According to r²SCAN, LaYRh4Ge4 [P4/mmm] (remark: metallic, and in good metals electrons carry most of the heat) has a K/G of 1.93, a longitudinal wave velocity of 5.11 km s⁻¹, a transverse wave speed c_T of 2.83 km s⁻¹, a mean sound velocity v_m of 3.15 km s⁻¹, a Debye temp. of 358 K and a minimum lattice thermal conductivity of 0.87 W/m·K.
At the r²SCAN level, Ir3Zn2 [R-3m, no. 166] (remark: metallic, and in good metals electrons carry most of the heat) shows a K/G of 2.34, a longitudinal wave velocity of 4.88 km s⁻¹, a transverse wave speed c_T of 2.54 km s⁻¹, a mean sound velocity v_m of 2.85 km s⁻¹, a Debye temp. of 352 K and a minimum lattice thermal conductivity of 0.96 W/m·K.
At the r²SCAN level, CuCo5Se8 [F-43m] (remark: metallic, and in good metals electrons carry most of the heat) shows a K/G of 2.23, a longitudinal wave velocity of 4.82 km s⁻¹, a transverse wave speed c_T of 2.55 km s⁻¹, a mean sound velocity v_m of 2.85 km s⁻¹, a Debye temp. of 326 K and a minimum lattice thermal conductivity of 0.81 W/m·K.
At the r²SCAN level, Sr3Zn4Ge2 [C2/m] (remark: metallic, and in good metals electrons carry most of the heat) shows a K/G of 1.50, a longitudinal wave velocity of 4.16 km s⁻¹, a transverse wave speed c_T of 2.47 km s⁻¹, a mean sound velocity v_m of 2.74 km s⁻¹, a Debye temp. of 280 K and a minimum lattice thermal conductivity of 0.60 W/m·K.
According to r²SCAN, LaZrTaIr2 [I-4m2, no. 119] (remark: metallic, and in good metals electrons carry most of the heat) has a K/G of 3.16, a longitudinal wave velocity of 4.19 km s⁻¹, a transverse wave speed c_T of 1.98 km s⁻¹, a mean sound velocity v_m of 2.22 km s⁻¹, a Debye temp. of 237 K and a minimum lattice thermal conductivity of 0.58 W/m·K.
At the r²SCAN level, LaFe6Al6 [Immm, no. 71] (remark: metallic, and in good metals electrons carry most of the heat) shows a K/G of 1.44, a longitudinal wave velocity of 6.25 km s⁻¹, a transverse wave speed c_T of 3.75 km s⁻¹, a mean sound velocity v_m of 4.15 km s⁻¹, a Debye temp. of 503 K and a minimum lattice thermal conductivity of 1.3 W/m·K.
At the r2SCAN+U level, Ca3Cr2Si4O14 [C2/c] shows a K/G of 2.17, a longitudinal wave velocity of 7.22 km s⁻¹, a transverse wave speed c_T of 3.86 km s⁻¹, a mean sound velocity v_m of 4.31 km s⁻¹, a Debye temp. of 567 K and a minimum lattice thermal conductivity of 1.6 W/m·K.
According to r²SCAN, MnIr6Ga5 [Immm, no. 71] (remark: metallic, and in good metals electrons carry most of the heat) has a K/G of 2.59, a longitudinal wave velocity of 4.87 km s⁻¹, a transverse wave speed c_T of 2.46 km s⁻¹, a mean sound velocity v_m of 2.75 km s⁻¹, a Debye temp. of 342 K and a minimum lattice thermal conductivity of 0.94 W/m·K.
At the r²SCAN level, Sc2Au2In [P4/mbm, no. 127] (remark: metallic, and in good metals electrons carry most of the heat) shows a K/G of 2.25, a longitudinal wave velocity of 4.12 km s⁻¹, a transverse wave speed c_T of 2.18 km s⁻¹, a mean sound velocity v_m of 2.43 km s⁻¹, a Debye temp. of 266 K and a minimum lattice thermal conductivity of 0.63 W/m·K.
At the r²SCAN level, SrPd2Zn [R-3m, no. 166] shows a K/G of 2.49, a longitudinal wave velocity of 4.16 km s⁻¹, a transverse wave speed c_T of 2.13 km s⁻¹, a mean sound velocity v_m of 2.38 km s⁻¹, a Debye temp. of 265 K and a minimum lattice thermal conductivity of 0.65 W/m·K.
According to r²SCAN, Hf2S3 [R-3, no. 148] (remark: metallic, and in good metals electrons carry most of the heat) has a K/G of 1.61, a longitudinal wave velocity of 4.66 km s⁻¹, a transverse wave speed c_T of 2.72 km s⁻¹, a mean sound velocity v_m of 3.01 km s⁻¹, a Debye temp. of 329 K and a minimum lattice thermal conductivity of 0.75 W/m·K.
At the r²SCAN level, LiMg4V3O12 [I-42d] shows a K/G of 2.09, a longitudinal wave velocity of 7.52 km s⁻¹, a transverse wave speed c_T of 4.06 km s⁻¹, a mean sound velocity v_m of 4.53 km s⁻¹, a Debye temp. of 605 K and a minimum lattice thermal conductivity of 1.8 W/m·K.